First-principles data

r²SCAN predicts that an Au3CuIn(0 0 1) slab (No. 14) (film 16.6 angstroms in thickness) has a mean NN distance of 2.673 Å, a film thickness t from the outermost nuclear positions of 15.62 Å and a minimum interatomic distance of 2.569 Å.